Calculated properties

| Compound | Symmetry | Theory | Result |
|---|---|---|---|
| C18H14BrN3O2 | P-1 | r2SCAN+rVV10 | average C Bader charge 0.23 e; average H Bader charge 0.08 e; average O Bader charge -1.22 e; average N Bader charge -0.91 e; average Br Bader charge -0.05 e |
| CsEuAt3 | Cmcm | r2SCAN+rVV10 | abs(CQ) for Eu 38.0 MHz; highest Eu NQR frequency 11.2 MHz |
| HfTa2NbC4 | P2/m | r2SCAN meta-GGA | stiffness coefficient c46 39.1 GPa |
| Sc3CoPt2 | Cmmm | r2SCAN meta-GGA | dNN(Sc–Co) 2.76 Å; dNN(Sc–Pt) 2.80 Å |
| PbAl2Cl8 | C2/c | r2SCAN+rVV10 | b-axis hole effective mass 3.4 m0; m* of holes at 13° from the c-axis 5.8 m0; mh at 13° to the (100) plane normal 13 m0 |
| Rb3Sr3IO8 | R-3m | r2SCAN meta-GGA | effective mass of electrons 0.53 m0 |
| YAgZnGa2 | I-4m2 | r2SCAN meta-GGA | shortest Ga–Ga distance 2.40 Å; dNN(Ag–Ga) 2.57 Å; dNN(Zn–Ga) 2.57 Å; dNN(Y–Ga) 3.18 Å |
| La3Ni3Bi4 | I-43d | r2SCAN meta-GGA | dNN(Ni–Bi) 2.75 Å; dNN(La–Ni) 3.05 Å |